Simulation summary

Calculations on SrPtO3 (Cmcm) with HSE yield a volume per atom of 12.3 Å³ per atom.

With HSE, we obtain for InSe3Si (R-3) a calculated energy band gap of 1.67 eV.

With r²SCAN, we obtain for ordered Fe5Ga0.5Al2.5 (I422) a ρ of 6.27 g/cm³, a decomposition energy (negative if stable) of 133 meV per atom, a cohesive energy of 4.30 eV/atom and a density of states at the Fermi level of 0.45 per eV per atom.

Calculations on a (210)-oriented InNb3 surface (Pm-3n) with r²SCAN yield a work function of 4.10 eV.

Calculations on a (102)-oriented HfOZr surface (Pmn2_1) with r²SCAN yield a surface energy per unit area of 2.04 J m-2.

With G₀W₀@r2SCAN, with spin-orbit coupling where it matters, at 300 K, we obtain for ordered In0.875Al0.125As (F-43m) a hole DOS effective mass (G0W0) of 0.76 m_e.

With r²SCAN, we obtain for Ba2NiSi3 (P-62m) a volume per atom of 24.4 Å³ per atom.

Calculations on MoSc2 (Cmcm) (start: r²SCAN) with G₀W₀@r2SCAN yield a G0W0 electron lifetime at 2 eV of 4.2 fs, an electron IMFP at 2 eV (G0W0) of 1.0 nm, a τh at 2 eV (G₀W₀) of 2.3 fs, an inelastic mean free path (IMFP) of 2 eV holes from G₀W₀ of 0.4 nm and an electron IMFP at 5 eV (G0W0) of 0.3 nm.

With HSE, we obtain for Ag2CdGeS4 (Pna2_1) a magnetic moment per atom of 0.00 μB/atom.

Calculations on a (20-1)-oriented BiRhSr surface (P2_1/c) with r²SCAN yield a surface energy per unit area of 0.60 J m-2.

Calculations on alamosite (O3PbSi) with r2SCAN0 yield an electronic dielectric constant of 3.40, a lowest zone-center optical phonon frequency of 28 cm⁻¹ and a max. Gamma-point phonon frequency (incl. LO/TO splitting) of 1164 cm⁻¹.

With linear response in r2SCAN, we obtain for RhSiZr (Pnma) (spin-orbit: if heavy) a r2SCAN electron-phonon coupling constant λ including any spin-orbit correction of 0.58.

With r²SCAN, we obtain for A15 AuTa3 (Pm-3n) an enthalpy of formation of -0.06 eV/atom.

Calculations on GeO5Sr3 (I4cm) with r2SCAN+rVV10 yield a CB to CB+1 separation ΔE at the CBM k-point of 1.69 eV, a smallest separation ΔE_min to the next band for near-edge hole states of 0.00 eV, a hole effective mass in the lightest direction of 1.37 m_e, a largest principal effective mass of holes of 35.58 m_e, an absolute VBM offset between spin channels of 0.00 eV and an energy separation between the highest and second-highest valence bands at the VBM k-point of 0.00 eV.

With r²SCAN, we obtain for β-Ag2Se an elastic shear modulus of 14 GPa and an elastic modulus of 39 GPa.

Calculations on La3AgO6 (P2/m) with r2SCANh yield a calculated energy band gap of 2.25 eV.